At the r2SCAN+rVV10 level, the etch step (*Ge)2(*GeH)Si(OH) + H2O(g) + H2O(g) → (*Ge)(*GeH)Si(OH)2 + *GeH + H2O(g) (H2O breaking the Si-Ge back bond, with a second H2O as the proton's relay) on Si<sub>0.5</sub>Ge<sub>0.5</sub>(100) with coadsorbed OH (on every dimer Si) and H (on every dimer Ge) in an alternating-side pattern along the row (fourfold-coordinated Si, initially 1.66 Å from O and 2.39/2.39/2.46 Å from its Ge neighbors, 2.39 Å bond dissociates, 1.22 nm² simulation cell) (remark: its k-points omit Γ, so the gap may be too wide; one random arrangement of the alloy) shows a vacuum-referenced highest occupied eigenvalue of the slab prior to the step of -4.73 eV, an E<sub>LUMO</sub> (slab, before reaction, vs. vacuum) of -3.24 eV and an E<sub>HOMO</sub> − E<sub>vac</sub> of the slab (after the step, any gaseous product desorbed) of -4.64 eV.

According to r2SCAN+rVV10, the reaction O-Si(OEt)3* + N2H4 → O-Si(OEt)2(NHNH2)* + EtOH (co-reactant's ligand exchange; following O-H* + Si(OEt)4 → O-Si(OEt)3* + EtOH; the grafted Si is bonded to one O of the surface) on hydroxylated α-cristobalite SiO<sub>2</sub>(101) (single silanols, 4.9 OH/nm²) (lateral cell size 1.63 nm²) has a position of the slab's highest filled level on the vacuum scale prior to the reaction step of -7.14 eV, a pre-reaction slab LUMO (vs. vacuum) of -1.09 eV and a change in outward electric dipole moment per cell on forming the activated complex from the unreacted surface of 0.71 e Å.

At the r2SCAN+rVV10 level, the etch step (*N)(*O)2Si(NH2) + HF(g) + H2O(g) → (*N)(*O)SiF(NH2) + *OH + H2O(g) (HF breaking the Si-O back bond, with H2O as the proton's relay) on amorphous Si<sub>2</sub>N<sub>2</sub>O surface with 1.7 NH<sub>2</sub>/nm², 3.4 OH/nm² and 3.4 NH/nm² (site: Si, initial bonds: O 1.63 Å, O 1.64 Å, N 1.71 Å, N 1.72 Å, bond broken: 1.63 Å, cell area: 1.18 nm²) (remark: its edge-sharing tetrahedra may be unusually reactive; one patch of a glass that a learned potential made; one site of one small amorphous model; the surface is metastable, as it has a lower form) shows an E<sub>HOMO</sub> − E<sub>vac</sub> of the slab (after the step, any gaseous product desorbed) of -5.57 eV, a lowest unoccupied orbital energy ε<sub>LUMO</sub> of the slab relative to E<sub>vac</sub> (post-step, any volatile product removed) of -1.18 eV and a change in outward dipole moment per cell after the reaction step and removal of any gaseous product, relative to the surface before the step of 0.01 e Å.

According to r2SCAN+rVV10, the reaction O-H* + Al(OMe)3 → O-Al(OMe)2* + MeOH (first ligand exchange) on hydroxylated α-Al2O3(0001), with 15.3 bridging OH per nm² (1.37 nm² cell) has an E<sub>HOMO</sub> − E<sub>vac</sub> of the slab after the reaction step with any gaseous product removed of -5.79 eV, a lowest unoccupied orbital energy of the slab on the vacuum scale after the step, once any gaseous product has left of -0.86 eV and an outward dipole moment change Δμ per cell after the reaction step, relative to the surface before it, excluding any gas-phase product of -0.49 e Å.